First-principles data

crystal & symmetry & case & method & remark & result \\
\hline
Ba$_2$ZrTiO$_6$ & Fm-3m, No. 225 & +1.5% uniaxial strain along [111], other dimensions held & DFT-PBEsol & - & lowest zone-centre optic mode frequency (negative when imaginary) 88.91 cm-1; mean clamped-ion dielectric constant 5.683; long-wavelength refractive index n$_∞$ averaged over polarisation directions 2.384; birefringence Δn (n$_e$ − n$_o$) 0.009 \\
YCuGe & P63mc & on the lattice of YAuGe & DFT-PBEsol & - & lowest zone-centre optic mode frequency (negative when imaginary) 82.35 cm-1 \\
CuInSn & P4$_2$/mmc, No. 131 & - & PET-OMat-S (machine-learned potential) & - & lowest zone-centre optic mode frequency (negative when imaginary) 48.45 cm-1 \\
Sr$_3$Ca$_3$CoCu$_2$Al$_3$ & Cm, No. 8 & - & DFT-PBEsol & - & lowest zone-centre optic mode frequency (negative when imaginary) 69.11 cm-1 \\
YPd2ZnGa2 & P-3m1 & - & PET-OMat-S (machine-learned potential) & - & lowest zone-centre optic mode frequency (negative when imaginary) 83.35 cm-1 \\
InGa$_3$P$_2$Sb$_2$ & P3m1, No. 156 & -1.5% biaxial strain in the (0001) plane & DFT-PBEsol & - & lowest zone-centre optic mode frequency (negative when imaginary) 35.44 cm-1 \\
CdZnSi$_2$As$_4$ & I-4, No. 82 & +2% biaxial strain in the (100) plane & hybrid DFT (HSE06) & - & lowest zone-centre optic mode frequency (negative when imaginary) 65.23 cm-1 \\
Mg$_4$RhAg & P4/mmm, No. 123 & at 4.5 GPa & DFT (r2SCAN) & - & lowest zone-centre optic mode frequency (negative when imaginary) 77.82 cm-1 \\
HfPd$_5$ & Cmmm, No. 65 & on the lattice of TiPd5 & DFT-PBEsol & - & lowest zone-centre optic mode frequency (negative when imaginary) 126.8 cm-1 \\
Pt$_3$Se$_4$Te$_2$ & P3m1, No. 156 & +1.6% uniaxial strain along [11-20] & r2SCAN+D3(BJ) & - & lowest zone-centre optic mode frequency (negative when imaginary) 30.49 cm-1 \\
SrYAu$_2$Ga$_2$ & P-3m1, No. 164 & - & DFT (r2SCAN) & - & lowest zone-centre optic mode frequency (negative when imaginary) 66.47 cm-1 \\
SrFe$_2$Sb$_2$ & P-3m1, No. 164 & on the lattice of SrMn2Sb2 & DFT-PBEsol & - & lowest zone-centre optic mode frequency (negative when imaginary) 31.91 cm-1 \\
Hf$_3$SeS$_5$ & R3, No. 146 & - & PET-OMat-S+D3(BJ) (machine-learned potential) & - & lowest zone-centre optic mode frequency (negative when imaginary) 52.95 cm-1 \\
Mg$_3$Hg$_2$Te$_5$ & R3m, No. 160 & at 4 GPa & DFT (r2SCAN) & - & lowest zone-centre optic mode frequency (negative when imaginary) 12.96 cm-1 \\
BaLa$_2$TiO$_6$ & R3, No. 146 & - & MACE-MPA-0+D3(BJ) (machine-learned potential) & - & lowest zone-centre optic mode frequency (negative when imaginary) 82.91 cm-1 \\
CoRh$_2$Au & I-4m2, No. 119 & - & hybrid DFT (HSE06) & doubtful: the result may have an error that comes from the set-up or the analysis & lowest zone-centre optic mode frequency (negative when imaginary) 114.3 cm-1 \\
Au$_2$InGaS$_4$ & I-4, No. 82 & on the lattice of Ag2InGaS4 & MACE-MPA-0 (machine-learned potential) & - & lowest zone-centre optic mode frequency (negative when imaginary) -29.78 cm-1 \\
NbIr & P4/mmm, No. 123 & +1.6% biaxial strain in the (110) plane & PET-OMAD-S (machine-learned potential) & - & lowest zone-centre optic mode frequency (negative when imaginary) 141.0 cm-1 \\
Ti$_4$ZrCu & P4/mmm, No. 123 & - & DFT-PBEsol & - & lowest zone-centre optic mode frequency (negative when imaginary) 89.75 cm-1 \\
CdGa$_4$As$_4$S & R3m, No. 160 & - & DFT-PBEsol & - & lowest zone-centre optic mode frequency (negative when imaginary) 37.07 cm-1; κ$_l$,avg (300 K) 14.81 W m-1 K-1; lattice contribution to the thermal conductivity normal to the c axis at 300 K 17.53 W m-1 K-1; orientation-averaged phonon thermal conductivity at 300 K for isotopically pure material 15.12 W m-1 K-1 \\
PbS & P21/m & at 3 GPa & PET-OMAD-S (machine-learned potential) & - & lowest zone-centre optic mode frequency (negative when imaginary) 31.07 cm-1 \\
TiCr$_2$ & Fd-3m, No. 227 & - & PET-OMat-S (machine-learned potential) & - & lowest zone-centre optic mode frequency (negative when imaginary) 230.9 cm-1 \\
AlGa$_2$AsO$_7$ & Cm, No. 8 & - & DFT-PBEsol & - & lowest zone-centre optic mode frequency (negative when imaginary) 23.81 cm-1; mean clamped-ion dielectric constant 3.591; long-wavelength refractive index n$_∞$ averaged over polarisation directions 1.895 \\
β-cristobalite SiO$_2$ & I-42d, No. 122 & +4.5% biaxial strain in the (110) plane & hybrid DFT (HSE06) & - & lowest zone-centre optic mode frequency (negative when imaginary) 76.31 cm-1 \\
HfSc3Ga4Sb4 & I4mm & on the lattice of HfTi3Ga4Sb4 & PET-MAD-S 1.6 (machine-learned potential) & - & lowest zone-centre optic mode frequency (negative when imaginary) 59.43 cm-1 \\
Ag$_2$HgSiSe$_3$Te & Cm, No. 8 & +1.5% biaxial strain in the (001) plane, other dimensions held & DFT-PBEsol & - & lowest zone-centre optic mode frequency (negative when imaginary) 19.52 cm-1 \\
CGe$_2$Si$_5$ & P3m1, No. 156 & +0.75% shear strain between [11-20] and [1-100] & MACE-MPA-0 (machine-learned potential) & - & lowest zone-centre optic mode frequency (negative when imaginary) 73.37 cm-1 \\
LiHf$_2$N$_3$ & P-3m1, No. 164 & - & DFT-PBEsol & - & lowest zone-centre optic mode frequency (negative when imaginary) 74.13 cm-1; mean clamped-ion dielectric constant 8.025; long-wavelength refractive index n$_∞$ averaged over polarisation directions 2.833; birefringence Δn (n$_e$ − n$_o$) -0.631 \\
Sn$_4$Ge$_7$Si & P3m1, No. 156 & -2% biaxial strain in the (0001) plane & DFT-PBEsol & - & lowest zone-centre optic mode frequency (negative when imaginary) 24.50 cm-1 \\
Sn$_2$O & P-3m1, No. 164 & - & hybrid DFT (HSE06) & - & lowest zone-centre optic mode frequency (negative when imaginary) -191.4 cm-1 \\
zircon-type LuVO$_4$ & - & - & DFT (r2SCAN) & - & lowest zone-centre optic mode frequency (negative when imaginary) 97.09 cm-1 \\
Ti$_3$Ir$_2$CoAl$_3$ & P-62m, No. 189 & - & SevenNet-l3i5 (machine-learned potential) & - & lowest zone-centre optic mode frequency (negative when imaginary) 69.40 cm-1 \\